Relaxed structures from a DFT study of HCl adsorbed on Si-terminated CoSi2(111) precovered with 10.8 H per nm²

They can include metastable forms and reference structures, such as a clean host or a free molecule. Learned potentials proposed many of the starting structures, and made any amorphous part.

A slab (ClCo36H13Si72), relaxed in rev-vdW-DF2 with the first 54 atoms held:
122
Lattice="11.3475 0 0 -5.6737 9.8272 0 0 0 27.5" pbc="T T F"
Si 0 2.184 6
Si 3.783 2.184 6
Si 7.565 2.184 6
Si -1.891 5.46 6
Si 1.891 5.46 6
Si 5.674 5.46 6
Si -3.782 8.735 6
Si 0 8.735 6
Si 3.783 8.735 6
Co 1.891 1.092 6.772
Co 5.674 1.092 6.772
Co 9.456 1.092 6.772
Co 0 4.368 6.772
Co 3.783 4.368 6.772
Co 7.565 4.368 6.772
Co -1.891 7.643 6.772
Co 1.891 7.643 6.772
Co 5.674 7.643 6.772
Si 0 0 7.544
Si 3.783 0 7.544
Si 7.565 0 7.544
Si -1.891 3.276 7.544
Si 1.891 3.276 7.544
Si 5.674 3.276 7.544
Si -3.783 6.552 7.544
Si 0 6.552 7.544
Si 3.783 6.552 7.544
Si 1.891 1.092 9.088
Si 5.674 1.092 9.088
Si 9.456 1.092 9.088
Si 0 4.368 9.088
Si 3.783 4.368 9.088
Si 7.565 4.368 9.088
Si -1.891 7.643 9.088
Si 1.891 7.643 9.088
Si 5.674 7.643 9.088
Co 0 0 9.861
Co 3.783 0 9.861
Co 7.565 0 9.861
Co -1.891 3.276 9.861
Co 1.891 3.276 9.861
Co 5.674 3.276 9.861
Co -3.783 6.552 9.861
Co 0 6.552 9.861
Co 3.783 6.552 9.861
Si 0 2.184 10.633
Si 3.783 2.184 10.633
Si 7.565 2.184 10.633
Si -1.891 5.46 10.633
Si 1.891 5.46 10.633
Si 5.674 5.46 10.633
Si -3.782 8.735 10.633
Si 0 8.735 10.633
Si 3.783 8.735 10.633
Si 7.563 0 12.172
Si 1.889 3.273 12.171
Si 5.673 3.275 12.183
Si 9.456 3.274 12.186
Si 3.782 6.549 12.175
Si 0 6.553 12.174
Si 7.562 6.553 12.17
Si -5.672 9.825 12.185
Si -1.893 9.825 12.177
Co -1.881 5.461 12.949
Co 1.89 5.471 12.939
Co -0.014 8.73 12.943
Co 3.789 8.725 12.949
Co -0.004 2.176 12.962
Co 3.785 2.17 12.953
Co 7.566 2.188 12.965
Co 5.662 5.46 12.954
Co -3.776 8.743 12.958
Si 1.888 1.102 13.733
Si 5.681 1.096 13.714
Si 9.444 1.086 13.716
Si 0.005 4.367 13.706
Si 3.774 4.364 13.691
Si 7.558 4.376 13.695
Si -1.896 7.634 13.724
Si 5.675 7.635 13.715
Si 1.889 7.65 13.7
Si -0.078 2.187 15.242
Si 3.827 2.182 15.235
Si -1.868 5.421 15.23
Si 1.898 5.519 15.215
Si -0.041 8.729 15.203
Si 3.799 8.688 15.228
Si -3.786 8.772 15.219
Si 7.549 2.273 15.268
Si 5.588 5.433 15.252
Co 3.716 4.347 16.018
Co 7.545 4.445 16.011
Co 1.872 1.1 16.141
Co 5.676 1.075 16.075
Co 9.418 1.064 16.069
Co 0.017 4.375 16.062
Co -1.895 7.652 16.143
Co 1.861 7.671 16.064
Co 5.691 7.653 16.08
Si 3.78 0.016 16.616
Si 7.546 -0.001 16.583
Si 11.319 0.002 16.595
Si 1.876 3.293 16.584
Si 0.001 6.547 16.599
Si 7.553 6.558 16.59
Si 5.661 3.301 16.782
Si 9.426 3.291 16.789
Si 3.769 6.544 16.771
H 6.306 0.722 17.513
H 8.797 0.716 17.51
H 1.878 1.891 17.544
H 0.627 4.026 17.502
H 3.155 4.034 17.481
H 7.535 5.077 17.48
H -2.576 7.246 17.546
H 6.302 7.266 17.516
H 1.864 8.387 17.501
H 5.676 3.324 18.287
H 9.399 3.289 18.294
H 3.778 6.529 18.295
H 2.407 6.265 19.216
Cl 1.316 6.017 19.902

A slab (ClCo36H13Si72), relaxed in rev-vdW-DF2 with the first 54 atoms held:
122
Lattice="11.3475 0 0 -5.6737 9.8272 0 0 0 27.5" pbc="T T F"
Si 0 2.184 6
Si 3.783 2.184 6
Si 7.565 2.184 6
Si -1.891 5.46 6
Si 1.891 5.46 6
Si 5.674 5.46 6
Si -3.782 8.735 6
Si 0 8.735 6
Si 3.783 8.735 6
Co 1.891 1.092 6.772
Co 5.674 1.092 6.772
Co 9.456 1.092 6.772
Co 0 4.368 6.772
Co 3.783 4.368 6.772
Co 7.565 4.368 6.772
Co -1.891 7.643 6.772
Co 1.891 7.643 6.772
Co 5.674 7.643 6.772
Si 0 0 7.544
Si 3.783 0 7.544
Si 7.565 0 7.544
Si -1.891 3.276 7.544
Si 1.891 3.276 7.544
Si 5.674 3.276 7.544
Si -3.783 6.552 7.544
Si 0 6.552 7.544
Si 3.783 6.552 7.544
Si 1.891 1.092 9.088
Si 5.674 1.092 9.088
Si 9.456 1.092 9.088
Si 0 4.368 9.088
Si 3.783 4.368 9.088
Si 7.565 4.368 9.088
Si -1.891 7.643 9.088
Si 1.891 7.643 9.088
Si 5.674 7.643 9.088
Co 0 0 9.861
Co 3.783 0 9.861
Co 7.565 0 9.861
Co -1.891 3.276 9.861
Co 1.891 3.276 9.861
Co 5.674 3.276 9.861
Co -3.783 6.552 9.861
Co 0 6.552 9.861
Co 3.783 6.552 9.861
Si 0 2.184 10.633
Si 3.783 2.184 10.633
Si 7.565 2.184 10.633
Si -1.891 5.46 10.633
Si 1.891 5.46 10.633
Si 5.674 5.46 10.633
Si -3.782 8.735 10.633
Si 0 8.735 10.633
Si 3.783 8.735 10.633
Si 3.78 -0.001 12.171
Si 1.89 3.274 12.183
Si 5.674 3.274 12.186
Si 9.453 3.273 12.171
Si -0.002 6.549 12.175
Si -3.781 6.553 12.174
Si 3.781 6.552 12.171
Si 1.891 9.826 12.185
Si 5.673 9.824 12.176
Co -1.892 5.47 12.943
Co 5.686 5.46 12.95
Co -3.796 8.729 12.945
Co 0.005 8.724 12.95
Co 0.003 2.168 12.952
Co 3.784 2.186 12.963
Co 7.56 2.178 12.965
Co 1.879 5.46 12.952
Co 3.789 8.744 12.955
Si 1.899 1.095 13.715
Si 5.662 1.085 13.717
Si 9.452 1.102 13.731
Si -0.008 4.363 13.691
Si 3.774 4.375 13.692
Si 7.571 4.368 13.712
Si -1.894 7.649 13.703
Si 1.892 7.636 13.711
Si 5.668 7.635 13.722
Si 0.04 2.177 15.23
Si 7.486 2.189 15.246
Si 1.8 5.44 15.25
Si 5.696 5.42 15.229
Si -1.879 5.519 15.221
Si -3.825 8.729 15.205
Si 0.015 8.681 15.232
Si 3.778 8.773 15.216
Si 3.77 2.269 15.264
Co -0.061 4.34 16.018
Co 3.759 4.444 16.007
Co 1.893 1.077 16.079
Co 5.634 1.062 16.069
Co 9.435 1.1 16.139
Co 7.581 4.376 16.074
Co -1.927 7.67 16.069
Co 1.911 7.654 16.07
Co 5.665 7.653 16.14
Si -0.005 0.015 16.616
Si 7.536 -0.001 16.593
Si 9.445 3.293 16.585
Si 3.766 6.558 16.587
Si 7.56 6.55 16.592
Si -1.91 9.824 16.586
Si 1.882 3.299 16.761
Si 5.638 3.29 16.791
Si -0.012 6.542 16.794
H 2.525 0.722 17.516
H 5.016 0.715 17.511
H 9.444 1.889 17.543
H -0.62 4.03 17.481
H 8.204 4.027 17.514
H 3.766 5.069 17.47
H 4.985 7.245 17.542
H 2.513 7.267 17.509
H -1.914 8.387 17.507
H 1.897 3.307 18.282
H 5.604 3.285 18.296
H 0 6.529 18.297
H 2.252 4.505 19.379
Cl 2.588 5.491 20.175

A slab (ClCo36H13Si72), relaxed in rev-vdW-DF2 with the first 54 atoms held:
122
Lattice="11.3475 0 0 -5.6737 9.8272 0 0 0 27.5" pbc="T T F"
Si 0 2.184 6
Si 3.783 2.184 6
Si 7.565 2.184 6
Si -1.891 5.46 6
Si 1.891 5.46 6
Si 5.674 5.46 6
Si -3.782 8.735 6
Si 0 8.735 6
Si 3.783 8.735 6
Co 1.891 1.092 6.772
Co 5.674 1.092 6.772
Co 9.456 1.092 6.772
Co 0 4.368 6.772
Co 3.783 4.368 6.772
Co 7.565 4.368 6.772
Co -1.891 7.643 6.772
Co 1.891 7.643 6.772
Co 5.674 7.643 6.772
Si 0 0 7.544
Si 3.783 0 7.544
Si 7.565 0 7.544
Si -1.891 3.276 7.544
Si 1.891 3.276 7.544
Si 5.674 3.276 7.544
Si -3.783 6.552 7.544
Si 0 6.552 7.544
Si 3.783 6.552 7.544
Si 1.891 1.092 9.088
Si 5.674 1.092 9.088
Si 9.456 1.092 9.088
Si 0 4.368 9.088
Si 3.783 4.368 9.088
Si 7.565 4.368 9.088
Si -1.891 7.643 9.088
Si 1.891 7.643 9.088
Si 5.674 7.643 9.088
Co 0 0 9.861
Co 3.783 0 9.861
Co 7.565 0 9.861
Co -1.891 3.276 9.861
Co 1.891 3.276 9.861
Co 5.674 3.276 9.861
Co -3.783 6.552 9.861
Co 0 6.552 9.861
Co 3.783 6.552 9.861
Si 0 2.184 10.633
Si 3.783 2.184 10.633
Si 7.565 2.184 10.633
Si -1.891 5.46 10.633
Si 1.891 5.46 10.633
Si 5.674 5.46 10.633
Si -3.782 8.735 10.633
Si 0 8.735 10.633
Si 3.783 8.735 10.633
Si 7.562 0 12.172
Si -1.89 3.276 12.184
Si 1.891 3.277 12.177
Si 5.676 3.279 12.175
Si -3.784 6.553 12.168
Si 0.001 6.55 12.176
Si 3.782 6.55 12.172
Si -1.89 9.824 12.182
Si 5.672 9.824 12.186
Co 3.795 2.184 12.945
Co 1.889 5.473 12.947
Co 5.662 5.456 12.944
Co -0.001 2.178 12.968
Co 7.56 2.194 12.951
Co -1.879 5.464 12.95
Co -3.781 8.735 12.956
Co -0.002 8.719 12.955
Co 3.784 8.723 12.955
Si 1.894 1.101 13.71
Si 5.681 1.093 13.707
Si 9.444 1.095 13.697
Si -0.001 4.358 13.715
Si 3.774 4.365 13.704
Si 7.564 4.376 13.692
Si -1.904 7.641 13.732
Si 1.896 7.649 13.731
Si 5.675 7.639 13.713
Si 3.843 2.193 15.227
Si -1.878 5.433 15.23
Si 5.625 5.423 15.221
Si 1.873 5.487 15.212
Si -0.02 8.713 15.211
Si 3.822 8.738 15.236
Si -3.819 8.786 15.23
Si -0.075 2.144 15.285
Si 7.537 2.278 15.252
Co 9.373 1.077 16.009
Co 7.547 4.442 16.015
Co 1.898 1.145 16.051
Co 5.678 1.062 16.057
Co -0.001 4.387 16.07
Co 3.743 4.382 16.071
Co 5.673 7.636 16.077
Co -1.911 7.672 16.144
Co 1.879 7.634 16.17
Si 3.764 0.038 16.593
Si 7.549 0.014 16.584
Si 1.864 3.289 16.569
Si -0.031 6.549 16.614
Si 3.791 6.551 16.595
Si 7.545 6.56 16.589
Si 11.315 0.048 16.789
Si 5.671 3.286 16.794
Si 9.424 3.28 16.781
H 6.291 0.739 17.503
H 2.506 0.839 17.505
H 8.822 0.768 17.478
H 0.626 4.02 17.507
H 3.095 4.011 17.503
H 7.54 5.08 17.48
H -2.577 7.269 17.546
H 6.293 7.266 17.517
H 1.887 8.456 17.551
H -0.034 0.076 18.293
H 5.686 3.283 18.298
H 9.406 3.258 18.285
H 1.9 6.582 18.704
Cl 1.909 6.048 19.902

A slab (ClCo36H13Si72), relaxed in rev-vdW-DF2 with the first 54 atoms held:
122
Lattice="11.3475 0 0 -5.6737 9.8272 0 0 0 27.5" pbc="T T F"
Si 0 2.184 6
Si 3.783 2.184 6
Si 7.565 2.184 6
Si -1.891 5.46 6
Si 1.891 5.46 6
Si 5.674 5.46 6
Si -3.782 8.735 6
Si 0 8.735 6
Si 3.783 8.735 6
Co 1.891 1.092 6.772
Co 5.674 1.092 6.772
Co 9.456 1.092 6.772
Co 0 4.368 6.772
Co 3.783 4.368 6.772
Co 7.565 4.368 6.772
Co -1.891 7.643 6.772
Co 1.891 7.643 6.772
Co 5.674 7.643 6.772
Si 0 0 7.544
Si 3.783 0 7.544
Si 7.565 0 7.544
Si -1.891 3.276 7.544
Si 1.891 3.276 7.544
Si 5.674 3.276 7.544
Si -3.783 6.552 7.544
Si 0 6.552 7.544
Si 3.783 6.552 7.544
Si 1.891 1.092 9.088
Si 5.674 1.092 9.088
Si 9.456 1.092 9.088
Si 0 4.368 9.088
Si 3.783 4.368 9.088
Si 7.565 4.368 9.088
Si -1.891 7.643 9.088
Si 1.891 7.643 9.088
Si 5.674 7.643 9.088
Co 0 0 9.861
Co 3.783 0 9.861
Co 7.565 0 9.861
Co -1.891 3.276 9.861
Co 1.891 3.276 9.861
Co 5.674 3.276 9.861
Co -3.783 6.552 9.861
Co 0 6.552 9.861
Co 3.783 6.552 9.861
Si 0 2.184 10.633
Si 3.783 2.184 10.633
Si 7.565 2.184 10.633
Si -1.891 5.46 10.633
Si 1.891 5.46 10.633
Si 5.674 5.46 10.633
Si -3.782 8.735 10.633
Si 0 8.735 10.633
Si 3.783 8.735 10.633
Si 3.782 0.001 12.171
Si 1.89 3.276 12.183
Si 5.673 3.274 12.187
Si 9.454 3.274 12.171
Si 0 6.549 12.175
Si -3.781 6.553 12.175
Si 3.78 6.553 12.171
Si 1.889 9.825 12.185
Si 5.673 9.825 12.176
Co -1.892 5.471 12.941
Co 5.686 5.46 12.949
Co -3.793 8.73 12.943
Co 0.003 2.169 12.952
Co 3.784 2.189 12.965
Co 7.56 2.177 12.963
Co 1.881 5.46 12.955
Co 0.004 8.725 12.953
Co 3.788 8.745 12.953
Si 1.899 1.095 13.713
Si 5.661 1.085 13.72
Si 9.453 1.102 13.73
Si -0.007 4.364 13.69
Si 3.776 4.377 13.698
Si 7.572 4.368 13.708
Si -1.894 7.649 13.706
Si 1.892 7.635 13.714
Si 5.668 7.636 13.718
Si 0.045 2.179 15.232
Si 7.491 2.185 15.241
Si 5.698 5.426 15.227
Si -1.88 5.52 15.219
Si -3.822 8.728 15.202
Si 0.013 8.681 15.235
Si 3.776 8.774 15.214
Si 3.761 2.27 15.266
Si 1.804 5.436 15.256
Co -0.063 4.342 16.012
Co 3.768 4.444 16.016
Co 1.895 1.074 16.075
Co 5.634 1.066 16.075
Co 9.436 1.1 16.14
Co 7.582 4.373 16.066
Co -1.928 7.667 16.076
Co 1.911 7.655 16.074
Co 5.665 7.655 16.127
Si -0.003 0.015 16.612
Si 7.537 0.001 16.595
Si -1.901 3.292 16.582
Si 7.556 6.548 16.599
Si 3.77 6.561 16.588
Si -1.912 9.823 16.588
Si 1.88 3.301 16.782
Si 5.644 3.288 16.768
Si -0.013 6.539 16.795
H 2.521 0.721 17.515
H 5.013 0.717 17.515
H 9.446 1.89 17.542
H -0.621 4.033 17.477
H 8.207 4.032 17.505
H 3.757 5.082 17.483
H 2.522 7.271 17.512
H 4.99 7.259 17.532
H -1.914 8.386 17.512
H 1.895 3.323 18.287
H 5.621 3.284 18.292
H 0.003 6.519 18.3
H 6.106 4.592 19.217
Cl 6.459 5.65 19.909

A slab (Co36H12Si72), relaxed in rev-vdW-DF2 with the first 54 atoms held:
120
Lattice="11.3475 0 0 -5.6737 9.8272 0 0 0 27.5" pbc="T T F"
Si 0 2.184 6
Si 3.783 2.184 6
Si 7.565 2.184 6
Si -1.891 5.46 6
Si 1.891 5.46 6
Si 5.674 5.46 6
Si -3.782 8.735 6
Si 0 8.735 6
Si 3.783 8.735 6
Co 1.891 1.092 6.772
Co 5.674 1.092 6.772
Co 9.456 1.092 6.772
Co 0 4.368 6.772
Co 3.783 4.368 6.772
Co 7.565 4.368 6.772
Co -1.891 7.643 6.772
Co 1.891 7.643 6.772
Co 5.674 7.643 6.772
Si 0 0 7.544
Si 3.783 0 7.544
Si 7.565 0 7.544
Si -1.891 3.276 7.544
Si 1.891 3.276 7.544
Si 5.674 3.276 7.544
Si -3.783 6.552 7.544
Si 0 6.552 7.544
Si 3.783 6.552 7.544
Si 1.891 1.092 9.088
Si 5.674 1.092 9.088
Si 9.456 1.092 9.088
Si 0 4.368 9.088
Si 3.783 4.368 9.088
Si 7.565 4.368 9.088
Si -1.891 7.643 9.088
Si 1.891 7.643 9.088
Si 5.674 7.643 9.088
Co 0 0 9.861
Co 3.783 0 9.861
Co 7.565 0 9.861
Co -1.891 3.276 9.861
Co 1.891 3.276 9.861
Co 5.674 3.276 9.861
Co -3.783 6.552 9.861
Co 0 6.552 9.861
Co 3.783 6.552 9.861
Si 0 2.184 10.633
Si 3.783 2.184 10.633
Si 7.565 2.184 10.633
Si -1.891 5.46 10.633
Si 1.891 5.46 10.633
Si 5.674 5.46 10.633
Si -3.782 8.735 10.633
Si 0 8.735 10.633
Si 3.783 8.735 10.633
Si 7.563 0 12.171
Si -1.891 3.274 12.186
Si 1.889 3.273 12.171
Si 5.673 3.275 12.182
Si 3.781 6.548 12.174
Si 0.001 6.552 12.174
Si 7.563 6.552 12.17
Si -5.674 9.825 12.185
Si -1.892 9.824 12.176
Co 1.89 5.47 12.941
Co -0.012 8.729 12.944
Co -0.004 2.178 12.964
Co 3.786 2.168 12.952
Co 7.566 2.188 12.964
Co -1.879 5.46 12.951
Co 5.662 5.46 12.953
Co -3.776 8.744 12.956
Co 3.788 8.724 12.95
Si 1.888 1.102 13.731
Si 5.682 1.095 13.713
Si 9.444 1.085 13.717
Si 0.006 4.368 13.711
Si 3.775 4.363 13.689
Si 7.557 4.376 13.694
Si -1.897 7.635 13.722
Si 1.889 7.65 13.703
Si 5.674 7.635 13.712
Si -0.079 2.189 15.245
Si 3.828 2.179 15.232
Si -1.868 5.421 15.23
Si 1.903 5.519 15.219
Si -0.04 8.728 15.203
Si 3.798 8.682 15.232
Si -3.787 8.773 15.216
Si 7.548 2.272 15.267
Si 5.584 5.435 15.253
Co 3.718 4.342 16.012
Co 7.544 4.445 16.01
Co 1.871 1.1 16.139
Co 5.677 1.074 16.074
Co 9.417 1.063 16.068
Co 0.017 4.376 16.073
Co -1.898 7.654 16.139
Co 1.858 7.669 16.07
Co 5.694 7.655 16.072
Si 3.779 0.017 16.612
Si 11.318 0.001 16.591
Si 1.881 3.292 16.582
Si -0.004 6.55 16.59
Si 7.55 6.558 16.585
Si 1.872 9.825 16.584
Si 5.662 3.3 16.779
Si 9.422 3.289 16.788
Si 3.771 6.54 16.792
H 6.307 0.722 17.513
H 8.798 0.716 17.51
H 1.879 1.89 17.542
H 0.639 4.025 17.512
H 3.159 4.03 17.477
H 7.533 5.078 17.478
H -2.579 7.247 17.541
H 6.302 7.268 17.511
H 1.867 8.389 17.507
H 5.676 3.323 18.284
H 9.392 3.284 18.293
H 3.784 6.521 18.298
